Simulation summary

crystal  space group  system  measured  theory  remark  result
RuAlMo4N2  P-6m2, No. 187  uniaxial [11-20] strain of -1.5%, laterally clamped  -  DFT (PBEsol)  -  electronic density of states near the Fermi level (within about 0.2 eV) 0.616 states/eV per atom; strain-induced change in total energy 3.421 meV atom⁻¹; axial stress under uniaxial loading (tensile positive) -5.949 GPa
ZnRhF6  P-3  -  -  DFT-LDA  doubtful: it includes the strain energy of another functional's geometry  energy difference ΔE with respect to the R-3 ordered configuration 119.3 meV atom⁻¹
Mg3HfAu4  P4/mmm  -  -  BLYP  -  V/N 19.2 Å³/atom
FeRuBi2O6  P4/mmm, No. 123  at 20 GPa  -  r2SCAN meta-GGA  -  computed band gap Eg 0.00 eV
Na2Ge2Se5  P2_1/c, No. 14  -  -  MACE-MPA-0 (machine-learned potential)  -  softest optical mode frequency at q = 0 (negative if unstable) 15.39 cm⁻¹
V2CaBaO7  C2, No. 5  -  -  r2SCAN meta-GGA  -  θD from elastic constants 338.1 K
SnAu4Sr  F-43m, No. 216  in the unit cell of CaAu4Sn  -  HSE06 hybrid DFT  -  computed band gap Eg 0.00 eV
tantalum disilicide  Pnma, No. 62  -  TaSi2 (P6222): refractive index 3.607  MS0  -  optical reflectance for 589 nm light 37.73 %; real refractive index (589 nm) 3.593; 589 nm extinction coefficient 1.410; real refractive index (193 nm) 2.100; 193 nm extinction coefficient 3.544